rev-vdW-DF2 predicts that V(P)^{×} (site 1 of 5) in B6P5As [Cm] (24-atom cell, chemical potentials of the pure elements) (remark: doubtful: it includes the strain energy of another functional's geometry) has a defect formation energy of 4.99 eV.
GGA-PBEsol gives S substituting for As (site 3 of 4) in In3Ga3P2As4 [P1] (1 in 8) a calculated E_gap (HOMO-LUMO) of 0.000 eV.
GGA-PBEsol gives V substituting for Nb (next to 13 Nb and 1 Pd) in Nb2Pd [P4/nmm] (1 in 16) a DOS within ~0.4 eV of E_F of 0.834 states/eV per atom.
GGA-PBEsol predicts that V(Hf)^{×} in HfTiCu2Ge4 [P4mm] (32-atom cell, chemical potentials of the pure elements) has a defect formation energy of 3.45 eV.
BEEF-vdW predicts that Fe13In2Ga [Amm2] has a DOS within ~0.4 eV of E_F of 0.737 states/eV per atom, a DOS spin polarization near E_F of -38.04 % and a maximum atom-resolved spin moment of 2.609 Bohr magnetons.
SevenNet-l3i5 (machine-learned potential) gives Co(Mn) in L12 Mn3Ge [Pm-3m] (1 of 24 replaced) a ΔE_sub of 0.05 eV.
MACE-MPA-0 (machine-learned potential) predicts that a neutral Mn vacancy in CaMg2MnSe4 [Fmmm] (32-atom cell, from the pure elements) has a defect formation energy of 0.45 eV.
HSE gives a neutral Sc vacancy (next to 6 Ag, 2 Cu and 6 Sc) in Sc6Ag5Cu [Immm] (24-atom cell) a DOS within ~0.4 eV of E_F of 0.626 states/eV per atom.
LC-ωPBE gives In4Ga3As6Sb [R3m] a calculated widest DOS gap near the Fermi level E_F of 4.155 eV and a calculated E_gap (HOMO-LUMO) of 4.155 eV.
r²SCAN gives Hg(Ga) in Ti3Ga2O [P4132] (1 of 8 replaced) a ΔE_sub of 1.22 eV.
HSE predicts that the (110) face of Ga2SiSe [I-42d] (t_film = 6.0 Å) has a surface energy per unit area of 0.72 J/m².
r²SCAN gives Cs2Ga2As2O [C2/m] a B_0 of 31 GPa.
LDA predicts that HfPdNiAl [P-6m2] has a DOS within ~0.4 eV of E_F of 0.563 states/eV per atom.
HSE gives LaYbH2O4 [Pm] an electron band mass of 0.51 m0.
rev-vdW-DF2 gives B(As)^{×} in Ga2AlBAs4 [P-42m] (64-atom cell, chemical potentials of the pure elements) (remark: doubtful: it includes the strain energy of another functional's geometry) a defect formation energy of 2.00 eV.
HSE gives the (101) surface of Nb2Ru3Al [P4/mmm] (11.7 Å film) a workfunction of 3.44 eV.